MnCo$_{2}$ in I4/mmm, tetragonal / r2SCAN / C11: 280 GPa / C12: 130 GPa / C13: 134 GPa / C33: 257 GPa / C44: 147 GPa / C66: 149 GPa
SnSeS in Pmn2$_{1}$, orthorhombic, recoil-free γ-ray resonance absorption by tin-119 / r2SCAN+rVV10 / average Mössbauer isomer shift (IS) referenced to CaSnO$_{3}$ or SnO$_{2}$: 1.23 mm/s
MgNiAl$_{3}$ in Pnma, orthorhombic / r2SCAN / reflectance at a wavelength of 450 nm: 65 % / reflectance at a wavelength of 550 nm: 67 % / reflectance at a wavelength of 633 nm: 68 % / reflectance at a wavelength of 650 nm: 69 %
YInTe$_{3}$ in Ama2, orthorhombic / r2SCAN+rVV10 (remark: elastically unstable) / C44: -6.0 GPa / C55: 16.1 GPa / C66: 11.7 GPa
Mn$_{6}$Ga$_{2}$N in P4/mmm, tetragonal / r2SCAN / imaginary dielectric function ε$_{2}$ (interband only) at 0.5 eV: 58 / imaginary dielectric function ε$_{2}$ (interband only) at 0.75 eV: 34 / imaginary dielectric function ε$_{2}$ (interband only) at 1 eV: 26 / imaginary dielectric function ε$_{2}$ (interband only) at 1.25 eV: 22 / imaginary dielectric function ε$_{2}$ (interband only) at 1.5 eV: 18 / imaginary dielectric function ε$_{2}$ (interband only) at 2 eV: 14
PdPt2Al2 in P4/mbm / r2SCAN / DOS at the Fermi level (SOC included): 0.31 per eV per atom
Sr$_{2}$Mg$_{6}$Ag$_{3}$ in P$\bar{6}$2m, hexagonal / r2SCAN / EFG V$_{zz}$ (Sr): -0.49 ×10²¹ V/m² / quadrupole asymmetry parameter for strontium: 0.00 / magnitude of the Sr quadrupole coupling constant: 3.64 MHz / highest ν$_{NQR}$(Sr): 0.606 MHz / EFG V$_{zz}$ (Ag): -3.04 ×10²¹ V/m² / quadrupole asymmetry parameter for silver: 0.59
La4Pd3Zn in Pmm2 / r2SCAN / C11: 78.2 GPa / C12: 46.8 GPa / C13: 52.9 GPa / C22: 81.6 GPa / C23: 57.6 GPa / C33: 72.8 GPa